Computed values

crystal  symmetry  system  functional  remark  result
trigonal Ti3Fe8Pt  P3m1, #156  neutral Ti vacancy (V_Ti) (next to 12 Fe, 3 Pt and 1 Ti), simulation box of 36 atoms  r2SCAN meta-GGA  doubtful  mean outward shift of the defect site's first shell of neighbours -0.018 Å; largest shift of a host atom 0.111 Å
monoclinic Pb3SnTeSSe2  C2/m, #12  -  r2SCAN meta-GGA  -  mean electron mass 0.15 electron masses
Ti6FeIn2  P-62m  -  r²SCAN+SOC  -  density of states within about 0.4 eV of the Fermi level 1.096 states/eV per atom
orthorhombic CuSbTe  Pnma, #62  -  DFT (PBEsol)  -  shear modulus (Hill average) 20.28 GPa; Young's modulus (Hill average) 53.93 GPa; Poisson's ratio (Hill average) 0.330; longitudinal speed of sound in a polycrystal 3.572 km/s; transverse speed of sound in a polycrystal 1.801 km/s; elastic Debye temperature 198.7 K
(101) tetragonal Sc3Ir2Ni surface  P4/mmm, #123  12.0 Å thick film  r²SCAN-L  -  work function 3.29 eV
monoclinic Pb5SnSe3Te3  Cm, #8  neutral Se vacancy (V_Se) (site 1 of 3), 36-atom simulation cell, with respect to the elemental phases  DFT-LDA  doubtful: it includes the strain energy of another functional's geometry  defect formation energy 2.41 eV
tetragonal PrTeCl  P4/nmm, #129  -  r2SCAN meta-GGA  -  volume 27.7 Å³ per atom
K2Cd2SSe2  C2/m  -  r2SCAN meta-GGA  -  bulk modulus 22 GPa
(11-20) trigonal AlBNP surface  P3m1, #156  7.9 Å thick film  BEEF-vdW  -  electron affinity 3.59 eV
(010) orthorhombic KCNS surface  Pbcm, #57  9.9 Å thick film  DFT (PBEsol)  -  ionization potential 5.98 eV
(10-11) trigonal CaAg2S2 surface  P-3m1, #164  9.5 Å thick film  N12-SX  -  calculated smallest direct gap 2.096 eV
(010) monoclinic Sc2CoSi2 surface  C2/m, #12  7.8 Å thick film  DFT-LDA  -  calculated band gap 0.00 eV
monoclinic ZrSn2SSe5  Cm, #8  -  DFT-LDA  -  calculated gap between filled and empty levels 0.056 eV
chalcopyrite CuBS2  -  Co replacing Cu (Co_Cu), 1 of 8 replaced  r2SCAN meta-GGA  -  net spin moment of the cell 2 μB; largest spin moment on one atom 1.734 μB
TiMo2S3Se3  Cm  Bi substituting for S (next to 1 Mo and 2 Ti), 1 in 9  SCAN+rVV10  doubtful: it includes the strain energy of another functional's geometry  substitution energy 2.51 eV
(001) tetragonal FePt2 surface  I4/mmm, #139  11.3 Å thick film  HSEsol  -  calculated band gap 0.00 eV
orthorhombic ScFe2CP  Cmcm, #63  Zr replacing Sc (Zr_Sc), 1 of 6 replaced  MACE-MPA-0 (machine-learned potential)  -  substitution energy 0.05 eV
Mg3Y3IrPt2  P-62m  (10-10) surface, 18.9 Å film  HSE06 hybrid DFT  -  density of states within about 0.2 eV of the Fermi level 0.549 states/eV per atom
(010) orthorhombic NiV2O6 surface  Amm2, #38  8.0 Å thick film  HSEsol  -  ionization potential 8.17 eV
monoclinic SnPtS3Se  Cm, #8  -  rVV10  -  hole mass (harmonic mean over directions) 0.521 m_e; shear modulus (Hill average) 23.47 GPa; Young's modulus (Hill average) 59.18 GPa; Poisson's ratio (Hill average) 0.261
monoclinic YCu4Ga8  C2/m, #12  neutral Cu vacancy (V_Cu), simulation box of 26 atoms  BEEF-vdW  -  density of states within about 0.4 eV of the Fermi level 0.306 states/eV per atom
monoclinic Ir2Co  C2/m, #12  -  HSE06 hybrid DFT  -  density of states within about 0.2 eV of the Fermi level 0.598 states/eV per atom; spin polarisation near the Fermi level -0.91 %; largest spin moment on one atom 2.356 μB
(100) tetragonal Mg5In2Ga surface  I4/mmm, #139  11.1 Å thick film  SOGGA  doubtful: it includes the strain energy of another functional's geometry  surface energy 0.80 J/m²
rhombohedral Mg2Pb2SnS5  R-3m, #166  -  DFT (PBEsol)  -  lowest optical phonon at the zone centre (negative if imaginary) 39.61 cm⁻¹
tetragonal Sr2Pd4As3Sb  P-4m2, #115  -  r2SCAN meta-GGA  -  density of states within about 0.4 eV of the Fermi level 0.478 states/eV per atom
tetragonal Ti2CoAl  I4/mmm, #139  neutral antisite Ti on the Co sublattice (Ti_Co), 32-atom simulation cell, with respect to the elemental phases  BEEF-vdW  doubtful: it includes the strain energy of another functional's geometry  defect formation energy 1.41 eV
orthorhombic Au14CuGe  Amm2, #38  neutral Au vacancy (V_Au) (site 4 of 7), 32-atom simulation cell, with respect to the elemental phases  r2SCAN meta-GGA  -  defect formation energy 0.21 eV
cubic SrPd4Ag  F-43m, #216  neutral Sr vacancy (V_Sr), simulation box of 24 atoms  OFR2  -  density of states within about 0.4 eV of the Fermi level 0.604 states/eV per atom
orthorhombic VSe  Cmcm, #63  Nb replacing vanadium (Nb_V), 1 of 16 replaced  HSE06 hybrid DFT  doubtful: the run may have ended in a false, metastable or unconverged electronic or spin state  calculated widest gap near the Fermi level 1.342 eV; calculated gap between filled and empty levels 1.342 eV; net spin moment of the cell 2 μB
(100) tetragonal Li2BaAs2 surface  I4/mmm, #139  6.7 Å thick film  HSE06 hybrid DFT  -  calculated band gap 0.57 eV
rhombohedral Mg2Cd4HgSe7  R3m, #160  neutral Mg vacancy (V_Mg) (site 2 of 2), 42-atom simulation cell, with respect to the elemental phases  HSE06 hybrid DFT  doubtful: it includes the strain energy of another functional's geometry  defect formation energy 5.86 eV
tetragonal WVO4  P-421m, #113  -  rMS-RPBEl  doubtful: it includes the strain energy of another functional's geometry  energy of formation -1.92 eV per atom